Compound; Space group; Case; Method; Remark; γ_surf [J/m2]
Rh4Co; R-3m, no. 166; (11-20) surface, thickness t = 6.6 Å; DFT-r2SCAN; -; 2.43
La2Ru2Ga2C; C2/m, no. 12; (010) surface, thickness t = 10.6 Å; DFT-HSE06; doubtful: it includes the strain energy of another functional's geometry; 1.67